First-principles data

We ran r²SCAN on Zr$_{2}$Si in P$\bar{6}$2m and found that its elastic stiffness coefficient c$_{33}$ is 189.3 GPa, its elastic stiffness coefficient c$_{44}$ is 89.25 GPa, its ν$_{H}$ is 0.255, its polycrystalline P-wave velocity is 6.289 km/s, its transverse acoustic velocity v$_{T}$ in polycrystalline form is 3.607 km/s and its Debye temperature derived from elastic moduli is 440.8 K. We ran SevenNet-0 (machine-learned potential) on HfZr$_{2}$CoNi$_{2}$Al$_{3}$ in Amm2 (remark: doubtful: it relaxed to a cell whose proportions differ from the given one's by over 8%) and found that its transverse acoustic velocity v$_{T}$ in polycrystalline form is 1.410 km/s and its Debye temperature derived from elastic moduli is 190.2 K.